Simulation summary

[PBEsol] Mg2Cd3Se3Te2 (space group R3m) (remark: without LO-TO splitting): highest-frequency Γ mode without LO–TO splitting = 309 cm^-1
[rVV10] monoclinic SbS₂ (space group #12) (remark: without LO-TO splitting): highest-frequency Γ mode without LO–TO splitting = 442 cm^-1
[r2SCAN] cubic MgHf₃As₄ (space group #221) (remark: without LO-TO splitting): highest-frequency Γ mode without LO–TO splitting = 252 cm^-1
[PBEsol] Mg3Zn2O5 (space group C2/m), +1.5% biaxial strain in the (010) plane (remark: without LO-TO splitting): highest-frequency Γ mode without LO–TO splitting = 533 cm^-1
[LDA] SnTiGe2Te2 (space group P4mm) (remark: without LO-TO splitting): highest-frequency Γ mode without LO–TO splitting = 216 cm^-1
[HSE06] tetragonal ordered Rb₂S₀.₅Se₀.₅ (space group #123), (001) biaxial strain, ε = -0.5% (remark: without LO-TO splitting): highest-frequency Γ mode without LO–TO splitting = 158 cm^-1
[AM05] rhombohedral GaBAs₂ (space group #160), under 7.5 GPa (remark: without LO-TO splitting): highest-frequency Γ mode without LO–TO splitting = 678 cm^-1
[r2SCAN] orthorhombic MnAl (space group #63) (remark: without LO-TO splitting): highest-frequency Γ mode without LO–TO splitting = 413 cm^-1
[PET-OMat-S (machine-learned potential)] TlSnI3 (space group R-3) (remark: without LO-TO splitting): highest-frequency Γ mode without LO–TO splitting = 111 cm^-1
[PBEsol] tetragonal Sr₂AgMg (space group #123) (remark: without LO-TO splitting): highest-frequency Γ mode without LO–TO splitting = 162 cm^-1
[HSE06] monoclinic K₂PbHfTe₄ (space group #10), under 1.5 GPa (remark: without LO-TO splitting): highest-frequency Γ mode without LO–TO splitting = 162 cm^-1
[HSEsol] hexagonal ordered Mg₀.₅Cd₁.₅Pd (space group #191), with the lattice vectors of MgPd₂Zn₃ (remark: without LO-TO splitting): highest-frequency Γ mode without LO–TO splitting = 371 cm^-1